Simulation summary

## Fe3PtNi4 in Cmmm
r2SCAN results
density: 10.57 g/cm³
mean distance to the nearest neighbour: 2.530 Å
lattice constant a: 5.117 Å
lattice constant b: 10.24 Å
lattice constant c: 3.583 Å
mean distance from Fe to its 12 nearest neighbours: 2.546 Å

## AgHgSCl in Pmma
HSE06 results
density: 5.823 g/cm³
mean distance to the nearest neighbour: 2.497 Å
lattice constant b: 4.632 Å
lattice constant c: 9.242 Å
mean distance from Cl to its 2 nearest neighbours: 2.712 Å

## Lu4S5O3 in Cm
HSE06 results
density: 6.612 g/cm³
mean distance to the nearest neighbour: 2.130 Å
lattice constant a: 16.88 Å
lattice constant b: 3.779 Å
lattice constant c: 7.969 Å
β of the conventional cell: 116.2 °

## ordered YInSe0.5S2.5 in Cm
HSE06+D3 results
density: 4.116 g/cm³
mean distance to the nearest neighbour: 2.530 Å
lattice constant a: 19.91 Å
lattice constant b: 4.018 Å
lattice constant c: 6.963 Å
β of the conventional cell: 110.5 °

## Sc2Ni2GaSi in C2/m
r2SCAN results
density: 5.827 g/cm³
mean distance to the nearest neighbour: 2.582 Å
mean distance from Ga to its 6 nearest neighbours: 2.501 Å
mean distance from Si to its 6 nearest neighbours: 2.479 Å

## Cu3AgCd2Ge2S2Te6 in P1
HSE06 results
density: 5.710 g/cm³
mean distance to the nearest neighbour: 2.466 Å
lattice constant a: 7.290 Å
lattice constant b: 7.326 Å
lattice constant c: 8.555 Å
mean distance from Cu to its 4 nearest neighbours: 2.542 Å

## BaCaMnCoO5 in I4/mmm
r2SCAN results
density: 5.520 g/cm³
mean distance to the nearest neighbour: 2.058 Å
lattice constant a: 5.499 Å
lattice constant c: 14.78 Å
mean distance from Mn to its 5 nearest neighbours: 1.917 Å
mean distance from Co to its 5 nearest neighbours: 1.984 Å

## FeNiRh4S8 in F-43m
r2SCAN results
density: 5.810 g/cm³
mean distance to the nearest neighbour: 2.207 Å
lattice constant a: 9.636 Å
mean distance from Fe to its 4 nearest neighbours: 2.113 Å
mean distance from Ni to its 4 nearest neighbours: 2.175 Å

## Ta2Nb3Fe in Cm
r2SCAN results
density: 11.38 g/cm³
mean distance to the nearest neighbour: 2.754 Å
lattice constant a: 10.25 Å
lattice constant b: 3.271 Å
lattice constant c: 6.387 Å
β of the conventional cell: 108.3 °

## ScTiHf2Pd12 in I4/mmm
r2SCAN results
density: 11.57 g/cm³
mean distance to the nearest neighbour: 2.781 Å
lattice constant a: 5.598 Å
lattice constant c: 15.82 Å
mean distance from Sc to its 12 nearest neighbours: 2.803 Å
mean distance from Ti to its 12 nearest neighbours: 2.783 Å

## HfSc2Ru2Ga in I4/mmm
r2SCAN results
density: 8.704 g/cm³
mean distance to the nearest neighbour: 2.767 Å
lattice constant a: 4.631 Å
lattice constant c: 19.23 Å
mean distance from Sc to its 14 nearest neighbours: 3.003 Å
mean distance from Hf to its 14 nearest neighbours: 3.003 Å

## Nb2PdPtGe2 in Pmc21
r2SCAN results
density: 10.99 g/cm³
mean distance to the nearest neighbour: 2.538 Å
lattice constant a: 3.857 Å
lattice constant b: 7.586 Å
lattice constant c: 6.535 Å
mean distance from Pt to its 4 nearest neighbours: 2.502 Å

## RuBC in Amm2
PBEsol results
density: 7.703 g/cm³
mean distance to the nearest neighbour: 1.741 Å
mean distance from B to its 3 nearest neighbours: 1.574 Å
mean distance from C to its 3 nearest neighbours: 1.574 Å

## Zr4IrPt3Ga2Al2 in Imm2
r2SCAN results
density: 10.71 g/cm³
mean distance to the nearest neighbour: 2.669 Å
lattice constant a: 4.421 Å
lattice constant b: 12.21 Å
lattice constant c: 7.678 Å
mean distance from Pt to its 11 nearest neighbours: 2.889 Å

## ordered ZrSe0.5S0.5 in Pc
r2SCAN results
density: 6.401 g/cm³
mean distance to the nearest neighbour: 2.673 Å
lattice constant a: 4.982 Å
lattice constant b: 4.981 Å
lattice constant c: 6.622 Å
β of the conventional cell: 112.1 °

## ScCrW4 in Cm
r2SCAN results
density: 14.57 g/cm³
mean distance to the nearest neighbour: 2.658 Å
lattice constant a: 10.10 Å
lattice constant b: 3.129 Å
lattice constant c: 6.337 Å
β of the conventional cell: 108.7 °